DFT results

thermal ALD of NbSi2 on Si-terminated NbSi2(10-12) from NbH3Cp2, then SiH3N(CH3)2, doses: 10 Pa for 2 s then 100 Pa for 10 s, with 5 s purges; a mean-field microkinetic model on optB88-vdW//rev-vdW-DF2 (worse than guessing on published processes) (remark: this model missed its lab check; the model has no sink for the precursor's carbon, so any that stays limits growth; saturation is unsure, as dense layers rebuild the surface; no growth of NbSi2, with solid NbC favoured; that may be false, as this functional puts deposition too far uphill); net Nb gain per ALD cycle at a substrate temperature of 100 °C 0.00 atoms/nm²; net Si gain per ALD cycle at a substrate temperature of 100 °C 0.00 atoms/nm²